Computed values

1. LiSe2V [R3m, No. 160], +0.75% biaxial strain in the (0001) plane: PBEsol (remark: doubtful) electron effective mass m* 1.08 mₑ
2. Ni2ZrSnO6 [R3], spins ferromagnetic: HSE06 electron effective mass m* 0.43 mₑ
3. BiNbO4 [Cmc21]: PBEsol (remark: doubtful) electron effective mass m* 0.77 mₑ
4. Cd4MgTe7Zn2 [Imm2, No. 44], +2% uniaxial strain along [100], other dimensions held: PBEsol electron effective mass m* 0.08 mₑ